SiO$_{2}$(101) (α-cristobalite, 4.9 single silanols/nm²), band of the Si-O stretch of O bonded to Ru and Si (one mode per cell) at the reacting site after the step O-H* + RuCpEt(CO)2 → O-Ru(C5H5)(CO)2* + C2H6, in-plane cell area of 1.6 nm² by DFT (PBEsol) (remark: the product may have lower forms) -> mean internuclear distance r of the bonds taking part in the stretch 1.615 Å